{"compound": "intermetallic Tm4Pt7Al6", "space_group": "Im-3m, cubic", "method": "DFT (PBE)", "E_form [eV atom⁻¹]": -1.14}
{"compound": "calcium uranium carbide Ca5UC4", "space_group": "C2, monoclinic", "method": "DFT (PBE)", "E_form [eV atom⁻¹]": 0.21}
{"compound": "Li3InCl6", "space_group": "Fmmm", "method": "DFT (r2SCAN)", "E_form [eV atom⁻¹]": -1.79}
{"compound": "FeWO4Cl", "space_group": "P4/nmm, tetragonal", "method": "DFT (r2SCAN)", "E_form [eV atom⁻¹]": -1.91}
{"compound": "rubidium cobalt oxide Rb3Co4O8", "space_group": "P-4, tetragonal", "method": "r2SCAN+U", "E_form [eV atom⁻¹]": -1.29}
{"compound": "zirconium cadmium silicide Zr4CdSi2", "space_group": "Cmmm, orthorhombic", "method": "DFT (r2SCAN)", "E_form [eV atom⁻¹]": -0.41}
{"compound": "calcium aluminum niobium oxide CaAlNb2O6", "space_group": "Imm2, orthorhombic", "method": "DFT (r2SCAN)", "E_form [eV atom⁻¹]": -2.97}
{"compound": "V2OBr2", "space_group": "Fddd", "method": "r2SCAN+U", "E_form [eV atom⁻¹]": -1.35}
{"compound": "YAgS2", "space_group": "R-3m", "method": "r2SCAN+rVV10", "E_form [eV atom⁻¹]": -1.54}
{"compound": "VBO3", "space_group": "P-1", "method": "DFT (PBE)", "E_form [eV atom⁻¹]": -2.27}
{"compound": "barium mercury tungsten oxide Ba2HgWO6", "space_group": "C2, monoclinic", "method": "HSEsol", "E_form [eV atom⁻¹]": -2.25}
{"compound": "intermetallic CaCu2Ga", "space_group": "R-3m, rhombohedral", "method": "DFT (r2SCAN)", "E_form [eV atom⁻¹]": -0.30}